Simulation summary

[HSE06] interstitial H near the Si3N4/GaN interfaces on both polar faces, Ga-face (0001) GaN against a-Si3N4, interface 1, 1.0 Å into the amorphous side, neighbours 1 N (charge +1) or 1 Si (charge -1) (remark: one site in one model; the defect moves or rebonds away from this site): net magnetic moment (spin only) in charge state 0 = 1 Bohr magnetons, shortest bond length of the H atom, to H, charge state 0 = 0.774 Å, IAO charge of the H atom, charge state 0 = -0.01 e, Hirshfeld spin moment of the Ga atom carrying the most spin, charge state 0 = 0.41 Bohr magnetons
[PBEsol on HSE06 geometries] orthorhombic Si2N2O (disilicon dinitride oxide) in #36, boron–nitrogen defect pair (B_Si–N_O), charge +1, spin 1/2, about C1 symmetry, nucleus: Si with 4 N at 1.66 to 1.77 Å, 1.75 Å from the atom with the most spin (remark: the isotropic part lacks core polarization): Fermi-contact hyperfine coupling a for silicon-29 = 28.7 MHz, anisotropic HF interaction constant b for ²⁹Si (defined by A∥ = a + 2b) = 2.04 MHz
[PBEsol + non-self-consistent spin-orbit coupling on rescaled r2SCAN geometries] cubic OsSi (osmium monosilicide) in #221 (remark: not checked against measurements): area-normalised bulk conductance in the ballistic limit ([10-1] direction, 300 K) = 0.342 ×10¹⁵ S/m²
[ωB97M-V/SMD//B3LYP-D4 with 12 explicit outer waters] the aqueous equilibrium [Mn(H2O)6]³⁺ + C2O4²⁻ ⇌ [Mn(C2O4)(H2O)4]⁺ + 2 H2O, ligand, in any protonation state: oxalate (remark: this method missed its lab check; the method's mean absolute error on like measurements is 2.5 log units): log₁₀ K_bind (25 °C) = 13.8, standard free energy of reaction (ΔG°_r, 25 °C) = -78.5 kJ mol⁻¹
[PBEsol on HSE06 geometries] HfO2 in Pca21, La on Hf's site next to Mg on Hf's site, charge 0, spin 1/2, about C1 symmetry, nucleus: O with 2 Hf at 2.03 Å and 1 La at 2.37 Å, 2.54 Å from the atom with the most spin (remark: the electron may be partly the host's own; the sign means little, as η is near 1): electric quadrupole interaction constant eQV_zz/h of O-17 = 1.30 MHz
[r2SCAN] zinc-blende Si0.5Ge0.5 in #216, gold-for-silicon substitution (Au_Si), ordered alloy, total magnetic moment 0 μB for q = -1 and 1 μB for q = -2 (remark: the spin is unsure; the same atoms are lower as another defect; one charge would lose its carrier to a band; such values missed their lab check): reorganisation energy λ for q = -1, starting at the q = -2 equilibrium geometry = 0.08 eV, Huang–Rhys S of the final charge state -1 after a vertical transition at the geometry of charge state -2 = 5.5, effective vibrational quantum ħΩ at charge -1 along the generalized coordinate Q between charge states -1 and -2 = 14 meV, reorganisation energy λ for q = -2, starting at the q = -1 equilibrium geometry = 0.08 eV, Huang–Rhys S of the final charge state -2 after a vertical transition at the geometry of charge state -1 = 5.8, effective vibrational quantum ħΩ at charge -2 along the generalized coordinate Q between charge states -1 and -2 = 14 meV
[r2SCAN+rVV10] otherwise H-covered Si(001)-2×1, reaction GeCl3* + H* → GeCl2* + HCl(g) (elimination from an adsorbed fragment; the group's Cl leaves with the other site's H) at the two atoms of one dimer (Si-GeCl3 and Si-H), 2.36 nm² cell (remark: not checked against measurements; the path ends above the lowest product, and the step's own rise may be far lower; the path's product lies well above the lowest; the saddle may be that of another motion): overall barrier height including desorption, max(Ej − Ei) over all states i and later states j = 3.15 eV
[r2SCAN] cubic Mo (molybdenum) in #229, brittle cleavage along a (100) sheet of As solutes occupying Mo lattice sites, As areal density 2.52 nm⁻², i.e. 1 per 4 in-plane primitive cells, uncharged cell, interlayer spacing 1.58 Å at the cut (remark: r2SCAN probably overstates the clean faces' magnetism): rigid decohesion energy at an opening of 2.2 Å = 5.492 J/m², unrelaxed cleavage energy at full separation = 6.455 J/m²